DFT results

Formula & Space group & System & experiment & Functional & Remark & Result \\
\hline
PbZnCl₆ & C2, no. 5 & - & - & r2SCAN+rVV10 & - & V/N 25.4 Å^3/atom \\
Si: the Si(001) surface with 2 F and 1 Si added, structure fdf733 & - & - & - & our DFT code (PBEsol) & - & energy difference ΔE with respect to the starting configuration -0.05 eV \\
Si in Ge(001) under −1.5% strain exposed to As at Δμ_As = −0.25 eV & - & - & - & DFT-r2SCAN & - & surface energy γ 0.599 J/m2; margin to a phase boundary 0.45 eV; segregation energy E_seg 0.0093 eV \\
TlZnF3 & Pm-3m & gap: HSE06, wavelength: 589, thickness: 500 & - & r2SCAN with independent particles and HSE06's gap & - & polarization anisotropy of the absorption onset 0.00 eV; α at λ = 589 nm 0.00 per μm; independent-particle electronic dielectric constant 3.33; Abbe number 33.7 \\
Rh(111) at −2% strain & - & - & - & RPBE & - & minimum energy change for swapping with a second-layer atom 0.00 eV; height of OH above the scaling line 0.04 eV \\
NaAgSc₂O₄ & R-3m, no. 166 & - & - & DFT-r2SCAN & - & magnetic moment per atom 0.00 Bohr magnetons per atom \\
PbSnS₂ & Pmc2₁, no. 26 & - & - & r2SCAN+rVV10 & - & V/N 25.2 Å^3/atom \\
K₅GdO₄ & Pmmn, no. 59 & compare: mixture & - & BEEF-vdW against the same mixture & - & reaction energy for formation from competing phases with the BEEF-vdW functional -5 meV/atom \\
KEuO₂ & R-3m, no. 166 & - & density 5.47 g/cm³ (α-NaFeO2 type, powder, directly measured, not X-ray density) & DFT-r2SCAN & - & mass per unit volume 5.49 g/cm³; signed distance to the hull of all other phases (positive above) -162 meV/atom; cohesive energy (E_coh) 4.74 eV atom⁻¹ \\
Sr₂Pt₂BBr₂ & I4/mmm, no. 139 & - & - & DFT-r2SCAN & - & ΔHf -1.44 eV atom⁻¹ \\
SiGe3 on SiGe at +2.2% strain, with Ga–Sb pairs & - & - & - & our DFT code (PBE) & positive if it keeps its carrier in the second material & ΔEv 0.438 eV; conduction band offset (CBO) -0.386 eV \\
Tl₂Sn₃O₇ & P-1, no. 2 & - & - & DFT-r2SCAN & - & V/N 17.4 Å^3/atom \\
LaPtCuSn₂ & P4/nmm, no. 129 & - & - & DFT-r2SCAN & - & ΔHf -0.70 eV atom⁻¹ \\
Li-doped SnO (10^17 cm⁻³) grown at 400 °C with an anion share of 1 & - & - & - & VASP (PBEsol) & - & log₁₀ of the hole density in cm⁻³ 19.35; acceptor ionization energy EA 0.0606 eV; supersaturation in energy terms -0.278 eV \\
Mg₂Zr₄C₅ & P-3m1, no. 164 & - & - & DFT-r2SCAN & - & ΔHf -0.59 eV atom⁻¹ \\
Be₃ZrTe₅ & P3m1, no. 156 & - & - & DFT-r2SCAN & - & ΔHf -0.60 eV atom⁻¹ \\